Computed values

HfZrO4 in P-1, No. 2, bismuth substituting for hafnium (Bi(Hf)), ordered alloy by DFT (r2SCAN) => Bader charge of the Bi atom in charge state +1 2.65 e, Bader charge of the Bi atom in charge state -1 2.04 e